Ba₅Mg (P4/mmm) was studied in r2SCAN, where its shear modulus equals 6.9 GPa, its Young's modulus of elasticity equals 16.7 GPa, its Poisson coefficient equals 0.22, its volumetric mass density equals 3.31 g cm⁻³, its B equals 9.9 GPa and its universal anisotropy equals 0.45.